At the AM05 level, AuCuRb2C4 (P4/mmm, tetragonal) (1/1 superlattice) shows a C33 of 346.7 GPa, a C44 of 1.42 GPa and a ν_VRH of 0.288.
At the DFT-PBEsol level, Ca4Cu3Ag3Ga2 (R-3m) (1 + 1 superlattice) shows a C33 of 99.44 GPa, a C44 of 21.79 GPa, a ν_VRH of 0.321, a longitudinal wave speed c_L in a polycrystal of 4.159 km/s, a transverse acoustic velocity v_T in polycrystalline form of 2.134 km/s and a Debye temperature from elastic constants of 266.0 K.